DFT results

A random solid solution of Cu2CdSnTe2S2 [I-42m] was studied in r2SCAN+rVV10, where its heat of formation equals -0.35 eV per atom.
CuGe2La [Cmcm] was studied in DFT (r2SCAN), where its heat of formation equals -0.68 eV per atom.